a single Pt adatom at an A step (with a square microfacet) of Ir(111) / DFT-PBEsol / E(step foot) − E(terrace): -1.367 eV
single Rh adatom at an A step (with a square microfacet) of Au(111) / RPBE (remark: the adatom is metastable, as it's lower once it enters or rearranges the surface) / E(step foot) − E(terrace): -0.875 eV